| crystal | space group | case | functional | magnetic moment of Ru [μB] | relaxation volume [Å³] | shortest Ru-Ti distance [Å] |
|---|---|---|---|---|---|---|
| Ti | P6_3/mmc | Ru_i | r²SCAN | 0 | 15.2 | 2.31 |